SiO2(101) (α-cristobalite, 4.9 single silanols/nm²), gain peak (mostly the antisymmetric C-H stretch of CH3 bonded to N; the lower in wavenumber of 2 such) in the infrared difference spectrum (after less before, reacting groups only, field normal to the surface, 20 cm-1 line width) of the step Zr-O-H* + Hf(NMe2)4 → Zr-O-Hf(NMe2)3* + HNMe2 (earlier: ZrCl4 binds at O-H and loses Cl as HCl, then H2O replaces the grafted group's Cl with OH, releasing HCl (three times)), slab model with a cell area of 1.6 nm²
functional: r2SCAN+rVV10
remark: not checked against measurements; the product may have lower forms
infrared intensity per cell of a single line as high as the gain peak: 55 km/mol

amorphous Si3N4 surface carrying 4.3 × 10¹⁴ NH2/cm² and 4.3 × 10¹⁴ NH/cm², gain peak (mostly the bend of NH bonded to two Si) in the infrared difference spectrum (after less before, reacting groups only, field normal to the surface, 20 cm-1 line width) of the step N-H* + Hf(NMe2)4 → N-Hf(NMe2)3* + HNMe2, slab model with a cell area of 1.2 nm²
functional: r2SCAN+rVV10
remark: not checked against measurements; one small patch, and a learned potential made the glass; the product may have lower forms
infrared intensity per cell of a single line as high as the gain peak: 18 km/mol